{"compound": "hexagonal AlBaGe", "space_group": "P-6m2", "system": "(10-12) surface plane", "method": "DFT-r2SCAN", "surface energy [J/m²]": 0.80}
{"compound": "rhombohedral HgInPSe", "space_group": "R3m", "system": "(01-15) surface plane", "method": "r²SCAN+rVV10", "remark": "may be polar", "surface energy [J/m²]": 0.70}
{"compound": "rhombohedral Li2O6TeZr", "space_group": "R3", "system": "(2-1-13) surface plane", "method": "DFT-r2SCAN", "surface energy [J/m²]": 1.44}
{"compound": "Ba3Ta2O8", "space_group": "R-3m", "system": "(11-20) surface", "method": "DFT-r2SCAN", "surface energy [J/m²]": 0.65}
{"compound": "orthorhombic Ga4O9Sr3", "space_group": "Cmm2", "system": "(100) surface plane", "method": "DFT-r2SCAN", "remark": "may be polar", "surface energy [J/m²]": 1.41}
{"compound": "Y6CN2", "space_group": "C2/m", "system": "(20-1) surface", "method": "DFT-r2SCAN", "surface energy [J/m²]": 0.95}
{"compound": "hexagonal Ge6HfMn6", "space_group": "P6/mmm", "system": "(10-10) surface plane", "method": "DFT-r2SCAN", "surface energy [J/m²]": 1.51}
{"compound": "rhombohedral C3OS4Sc8", "space_group": "R-3m", "system": "(01-12) surface plane", "method": "DFT-r2SCAN", "surface energy [J/m²]": 0.95}
{"compound": "tetragonal GeMoSi", "space_group": "I4mm", "system": "(103) surface plane", "method": "DFT-r2SCAN", "surface energy [J/m²]": 2.03}
{"compound": "orthorhombic AsGePr2", "space_group": "Cmcm", "system": "(111) surface plane", "method": "DFT-r2SCAN", "remark": "perhaps lowered by a distortion", "surface energy [J/m²]": 0.75}
{"compound": "Hg8Bi", "space_group": "I4/mmm", "system": "(210) surface", "method": "r²SCAN+rVV10", "remark": "perhaps lowered by a distortion", "surface energy [J/m²]": 0.39}
{"compound": "orthorhombic GaIn2Te4Tl", "space_group": "I222", "system": "(011) surface plane", "method": "r²SCAN+rVV10", "remark": "may be polar", "surface energy [J/m²]": 0.54}
{"compound": "orthorhombic Ba5O10Ta2", "space_group": "Cmc2_1", "system": "(111) surface plane", "method": "DFT-r2SCAN", "remark": "may be polar", "surface energy [J/m²]": 0.77}
{"compound": "rhombohedral In2O6SnZn", "space_group": "R3", "system": "(10-14) surface plane", "method": "DFT-r2SCAN", "surface energy [J/m²]": 1.28}
{"compound": "Sc4CS2", "space_group": "Cmmm", "system": "(201) surface", "method": "DFT-r2SCAN", "surface energy [J/m²]": 0.82}
{"compound": "monoclinic Bi3BrSe4", "space_group": "C2/m", "system": "(101) surface plane", "method": "r²SCAN+rVV10", "surface energy [J/m²]": 0.30}